Within r2SCAN+rVV10, an unsupported (100) nanosheet comprising 6 cationic layers of orthorhombic Pca21-Hf<sub>0.5</sub>Zr<sub>0.5</sub>O<sub>2</sub> (polarization along the c axis, alternating Hf/Zr layers, coverage of 2 HF per 26 Å² on each surface) (remark: not checked against measurements; the bare film is only metastable; sensitive to the arrangement of H) is found to have an IE shift vs. bare film (from bulk E<sub>v</sub>, avg. of both faces) of -0.29 eV.